When Bi2TaNb3Ge4Sb2 (space group I4mm) is calculated with DFT (PBEsol), the DOS within ~0.4 eV of EF is 0.306 states/eV per atom.